Simulation summary

c-boron phosphide, Ni in an interstitial position, neutral by HSE06 -> Ni–B distance to the 4 nearest B neighbors 2.04 Å, Ni–B bond-stretching force constant (4 nearest B neighbours) 6.6 eV/Å², Ni–P distance to the 6 nearest P neighbors 2.32 Å, Ni–P bond-stretching force constant (6 nearest P neighbours) 2.9 eV/Å²